formula  space group  theory  remark  maximum local moment m_max [μ_B]  magnetisation μ_0M [T]  Fermi-level spin polarization magnitude [%]  energy gain of the FM state over the most stable alternative spin configuration [meV per magnetic atom]
rhombohedral Al5 Cr1 Cu2 Mn4 Si6  R-3m  r2SCAN  the magnetic order is undecided  2.95  0.00  0.00  -11